Simulation summary

a-In0.61Al0.39O1.5 by r2SCAN+rVV10 (remark: a learned potential made the glass; this method failed its lab check; its conductivities tend to be low) → harmonic (Allen-Feldman) thermal conductivity at 600 K 0.922 W/m-K
a-As27Se73 by r2SCAN+rVV10 (remark: a learned potential made the glass) → mass density 4.368 g/cc, Young's modulus (Y) 13.642 GPa, mean coordination number (MCN) 2.273, bond length averaged over all bonds 2.408 Å, energy of formation ΔEf 0.007 eV atom⁻¹
a-Zn0.54Ge0.3Sn0.16O1.46 by r2SCAN+rVV10 (remark: a learned potential made the glass) → harmonic specific heat at 500 K 0.549 J/(g K), harmonic specific heat at 600 K 0.568 J/(g K)
amorphous Hf39Ni10W51 alloy by r2SCAN (remark: a learned potential made the glass) → mass density 15.696 g/cc, mean coordination number (MCN) 12.567, bond length averaged over all bonds 2.951 Å, energy of formation ΔEf 0.161 eV atom⁻¹